At the r2SCAN level, Sn substituting for Si at the C-core basal-plane 90° Shockley partial in silicon carbide (P6₃mc) (4H polytype, Burgers vector 1/3⟨1-100⟩, line along ⟨11-20⟩, glide plane (0001), core structure: glide set, with the single-period reconstruction, one defect per 12.3 Å of line) shows a distance from Sn to its nearest atom (in the bulk, charge 0) of 2.09 Å, a Löwdin charge of Sn (in the bulk, charge 0) of 1.09 e and a relaxation volume (in the bulk, charge 0) of 9.6 Å³.